DFT results

r2SCAN run on Ba₂LiAuAs₂ (P6̄m2, No. 187), (101̄0)-plane biaxial strain: +2% finished: c = 9.189 Å, theoretical density = 6.169 g cm⁻³, mean distance to the closest neighbouring atom = 2.912 Å, shortest As–X distance (X in the first shell) = 2.618 Å, distance from arsenic to the furthest atom in its first coordination sphere = 2.685 Å, perpendicular strain ε⊥ along the (101̄0) normal = -1.064 %
HSE06 run on K₂NaBi (P6₃/mmc, No. 194), (0001)-plane biaxial strain: -3% finished: mean atomic volume = 38.1 Å³ per atom
HSE06+D3(BJ) run on AsS₂ (C2/m, No. 12), at the lattice parameters of SbS₂ finished: calculated band gap = 1.55 eV
r2SCAN run on Zr₂MoAu (P4/mmm, No. 123) (remark: without LO-TO splitting) finished: highest Γ-point phonon frequency = 228 cm-1